| crystal | space group | case | method | remark | result |
|---|---|---|---|---|---|
| potassium zinc fluoride K₃ZnF₆ | P-1 | - | PBEsol | without LO-TO splitting | highest zone-center phonon 440 cm⁻¹ |
| intermetallic PtCd₂ | Fm-3m | - | r²SCAN | without LO-TO splitting | highest zone-center phonon 135 cm⁻¹ |
| lead tin zinc telluride PbSn₂ZnTe₄ | C2/m | on the lattice of CdSn2ZnTe4 | PET-MAD-S 1.6 (machine-learned potential) | - | lowest optical phonon at the zone centre (negative if imaginary) 34.86 cm⁻¹ |
| ilmenite-type magnesium metagermanate | R-3 | +3% biaxial strain in the (10-10) plane | r²SCAN | - | energy relative to the unstrained cell 18.47 meV/atom; mean in-plane stress, positive in tension 9.695 GPa |